GGA-PBEsol predicts that zinc-doped tetragonal Hf0.5Zr0.5O2 (space group P42/nmc) with Zn on 3.12% of its cation sites and compensating vacancies on 1.56% of its O sites (epitaxially strained to the (001) plane of the polar phase at +2% biaxial strain, in its own lowest-energy orientation, single Zr16Hf15ZnO63 SQS) (remark: the same calculation in r2SCAN+rVV10 missed its lab check; the tetragonal cell is distorted, and is tetragonal only on average) has an energy referenced to the polar Pca21 film of 26.4 meV per formula unit.
optB88-vdW//rev-vdW-DF2 gives the surface reaction AlCl3* → AlCl2* + Cl* on NiAl (110), Al/Ni-terminated, carrying 3.0 EtCp per nm² beforehand (in-plane cell area 1.64 nm²) (remark: the same calculation in rev-vdW-DF2 missed its lab check on clean surfaces' barriers; it binds differently on the clean surface; the clean surface's cell may differ in width) a ΔEa,app (covered − clean), with gas-phase reference states of 0.37 eV.